[r2SCAN ΔSCF on r2SCAN+rVV10 geometries] distorted cubic TaN(100) without adsorbates, surface Ta atom (bonded to 5 N, and to C of the adsorbate; 0.6 Å below the adsorbate-free surface's top heavy atom; one of 2 alike) beside intact adsorbed CoCp2, adsorbed at an areal density of 0.65/nm² (remark: its lab check passed, but had no case like this; the thin slab distorts; the surface is metastable, as it has a lower form; partly dissociated, with a bond stretched by over 18%; the slab is probably too thin, so it may be 0.4 eV off): Ta 4f7/2 binding energy shift relative to the substrate peak = -0.20 eV, Ta 4f7/2 initial-state shift vs. the substrate line = -0.28 eV, ΔBE_final(Ta 4f7/2) vs. substrate peak = 0.08 eV
[r2SCAN ΔSCF on r2SCAN+rVV10 geometries] amorphous Ta2O5 with 4.7 OH per nm², Ta atom (in C8H20N2OTa; bonded to 2 N and O, and to O of the surface) of the adsorbed product of the step O-Ta(NtBu)(NEt2)2* + H2O → O-Ta(NtBu)(NEt2)(OH)* + HNEt2 (earlier: Ta(NtBu)(NEt2)3 binds at O-H and loses NEt2 as HNEt2), coverage 0.79 per nm² (remark: its lab check passed, but had no case like this; one small patch, and a learned potential made the glass; the surface is metastable, as it has a lower form; the product may have lower forms; less sure for a transition metal in a compound): Ta 4f7/2 binding energy shift relative to the substrate peak = -1.53 eV, Ta 4f7/2 initial-state shift vs. the substrate line = -1.85 eV, ΔBE_final(Ta 4f7/2) vs. substrate peak = 0.32 eV